First-principles data

[r2SCAN meta-GGA] La2Ag4In5 (Immm) (remark: metallic, and in good metals electrons carry most of the heat): B/G = 2.64, longitudinal wave velocity = 3.44 km/s, transverse sound velocity = 1.73 km/s, Debye velocity = 1.94 km/s, Debye characteristic temperature = 200 K, minimum phonon thermal conductivity = 0.46 W/m·K
[r2SCAN+U] sodium cobalt oxide Na₄CoO₃ (Cc): B/G = 2.34, longitudinal wave velocity = 5.33 km/s, transverse sound velocity = 2.78 km/s, Debye velocity = 3.11 km/s, Debye characteristic temperature = 380 K, minimum phonon thermal conductivity = 1.0 W/m·K
[r2SCAN meta-GGA] nickel rhodium arsenide NiRhAs₆ (C2/m) (remark: metallic, and in good metals electrons carry most of the heat): B/G = 1.70, longitudinal wave velocity = 5.47 km/s, transverse sound velocity = 3.14 km/s, Debye velocity = 3.49 km/s, Debye characteristic temperature = 392 K, minimum phonon thermal conductivity = 0.93 W/m·K
[r2SCAN meta-GGA] fluoborite (Mg₃BO₃F₃): B/G = 1.74, longitudinal wave velocity = 8.27 km/s, transverse sound velocity = 4.72 km/s, Debye velocity = 5.24 km/s, Debye characteristic temperature = 716 K, minimum phonon thermal conductivity = 2.1 W/m·K
[r2SCAN meta-GGA] intermetallic Mg₃CuAg₄ (I4/mmm) (remark: metallic, and in good metals electrons carry most of the heat): B/G = 3.00, longitudinal wave velocity = 4.08 km/s, transverse sound velocity = 1.96 km/s, Debye velocity = 2.20 km/s, Debye characteristic temperature = 255 K, minimum phonon thermal conductivity = 0.67 W/m·K
[r2SCAN meta-GGA] intermetallic Pt₁₃In₉ (C2/m) (remark: metallic, and in good metals electrons carry most of the heat): B/G = 3.67, longitudinal wave velocity = 3.88 km/s, transverse sound velocity = 1.73 km/s, Debye velocity = 1.96 km/s, Debye characteristic temperature = 224 K, minimum phonon thermal conductivity = 0.60 W/m·K
[r2SCAN meta-GGA] intermetallic Ca₃Ni₂Sn₃ (Cmcm) (remark: metallic, and in good metals electrons carry most of the heat): B/G = 2.00, longitudinal wave velocity = 4.34 km/s, transverse sound velocity = 2.38 km/s, Debye velocity = 2.65 km/s, Debye characteristic temperature = 276 K, minimum phonon thermal conductivity = 0.62 W/m·K
[r2SCAN meta-GGA] VNi4Al3 (P4/mmm) (remark: metallic, and in good metals electrons carry most of the heat): B/G = 2.32, longitudinal wave velocity = 6.67 km/s, transverse sound velocity = 3.49 km/s, Debye velocity = 3.90 km/s, Debye characteristic temperature = 509 K, minimum phonon thermal conductivity = 1.5 W/m·K
[r2SCAN meta-GGA] manganese palladium sulfide Mn₂PdS₄ (Fd3̄m) (remark: metallic, and in good metals electrons carry most of the heat): B/G = 3.03, longitudinal wave velocity = 5.04 km/s, transverse sound velocity = 2.41 km/s, Debye velocity = 2.71 km/s, Debye characteristic temperature = 309 K, minimum phonon thermal conductivity = 0.81 W/m·K
[r2SCAN meta-GGA] yttrium iron tin carbide Y₂Fe₂Sn₂C (C2/m) (remark: metallic, and in good metals electrons carry most of the heat): B/G = 2.05, longitudinal wave velocity = 4.73 km/s, transverse sound velocity = 2.57 km/s, Debye velocity = 2.87 km/s, Debye characteristic temperature = 319 K, minimum phonon thermal conductivity = 0.77 W/m·K
[r2SCAN+rVV10] CuC₃N₃H₄Cl (P1̄): B/G = 2.30, longitudinal wave velocity = 4.10 km/s, transverse sound velocity = 2.15 km/s, Debye velocity = 2.40 km/s, Debye characteristic temperature = 324 K, minimum phonon thermal conductivity = 0.96 W/m·K
[r2SCAN meta-GGA] Ni₆Ge₂Sb (P6̄2m) (remark: metallic, and in good metals electrons carry most of the heat): B/G = 3.00, longitudinal wave velocity = 5.17 km/s, transverse sound velocity = 2.49 km/s, Debye velocity = 2.79 km/s, Debye characteristic temperature = 358 K, minimum phonon thermal conductivity = 1.0 W/m·K
[r2SCAN+rVV10] silver gallium telluride Ag₂GaTe₃ (Cc) (remark: metallic, and in good metals electrons carry most of the heat): B/G = 5.41, longitudinal wave velocity = 3.17 km/s, transverse sound velocity = 1.22 km/s, Debye velocity = 1.39 km/s, Debye characteristic temperature = 132 K, minimum phonon thermal conductivity = 0.32 W/m·K
[r2SCAN+U] MnSr₂O₃F (P4/nmm): B/G = 1.94, longitudinal wave velocity = 6.19 km/s, transverse sound velocity = 3.42 km/s, Debye velocity = 3.81 km/s, Debye characteristic temperature = 474 K, minimum phonon thermal conductivity = 1.3 W/m·K
[r2SCAN meta-GGA] MnWN2 (Pbcm): B/G = 2.04, longitudinal wave velocity = 6.35 km/s, transverse sound velocity = 3.46 km/s, Debye velocity = 3.86 km/s, Debye characteristic temperature = 530 K, minimum phonon thermal conductivity = 1.6 W/m·K
[r2SCAN meta-GGA] intermetallic Sc₆PdIn₅ (Cmmm) (remark: metallic, and in good metals electrons carry most of the heat): B/G = 2.43, longitudinal wave velocity = 4.43 km/s, transverse sound velocity = 2.29 km/s, Debye velocity = 2.56 km/s, Debye characteristic temperature = 274 K, minimum phonon thermal conductivity = 0.65 W/m·K
[r2SCAN meta-GGA] magnesium platinum germanide Mg₂PtGe (P2₁/m) (remark: metallic, and in good metals electrons carry most of the heat): B/G = 2.38, longitudinal wave velocity = 4.12 km/s, transverse sound velocity = 2.14 km/s, Debye velocity = 2.39 km/s, Debye characteristic temperature = 272 K, minimum phonon thermal conductivity = 0.68 W/m·K
[r2SCAN meta-GGA] intermetallic La₄RuAu₃ (Pm) (remark: metallic, and in good metals electrons carry most of the heat): B/G = 3.55, longitudinal wave velocity = 3.09 km/s, transverse sound velocity = 1.40 km/s, Debye velocity = 1.57 km/s, Debye characteristic temperature = 157 K, minimum phonon thermal conductivity = 0.37 W/m·K
[r2SCAN meta-GGA] ordered CuTe₀.₅Se₀.₅ (R3m) (remark: metallic, and in good metals electrons carry most of the heat): B/G = 7.88, longitudinal wave velocity = 3.59 km/s, transverse sound velocity = 1.18 km/s, Debye velocity = 1.35 km/s, Debye characteristic temperature = 142 K, minimum phonon thermal conductivity = 0.42 W/m·K
[r2SCAN meta-GGA] lanthanum palladium zinc silicide LaPdZnSi₂ (I4̄m2) (remark: metallic, and in good metals electrons carry most of the heat): B/G = 1.70, longitudinal wave velocity = 5.49 km/s, transverse sound velocity = 3.15 km/s, Debye velocity = 3.50 km/s, Debye characteristic temperature = 396 K, minimum phonon thermal conductivity = 0.95 W/m·K
[r2SCAN+rVV10] intermetallic Au₂SnBi (Pmmn) (remark: metallic, and in good metals electrons carry most of the heat): B/G = 4.42, longitudinal wave velocity = 3.10 km/s, transverse sound velocity = 1.29 km/s, Debye velocity = 1.46 km/s, Debye characteristic temperature = 151 K, minimum phonon thermal conductivity = 0.38 W/m·K
[r2SCAN+rVV10] ScSb₃S₆ (P2₁/m): B/G = 1.87, longitudinal wave velocity = 3.75 km/s, transverse sound velocity = 2.09 km/s, Debye velocity = 2.33 km/s, Debye characteristic temperature = 243 K, minimum phonon thermal conductivity = 0.54 W/m·K
[r2SCAN meta-GGA] intermetallic MgNi₇ (Fm3̄m) (remark: metallic, and in good metals electrons carry most of the heat): B/G = 2.07, longitudinal wave velocity = 6.03 km/s, transverse sound velocity = 3.27 km/s, Debye velocity = 3.65 km/s, Debye characteristic temperature = 488 K, minimum phonon thermal conductivity = 1.4 W/m·K
[r2SCAN meta-GGA] intermetallic Hf₄Fe₃Ir (Pmmm) (remark: metallic, and in good metals electrons carry most of the heat): B/G = 2.21, longitudinal wave velocity = 4.46 km/s, transverse sound velocity = 2.37 km/s, Debye velocity = 2.65 km/s, Debye characteristic temperature = 312 K, minimum phonon thermal conductivity = 0.80 W/m·K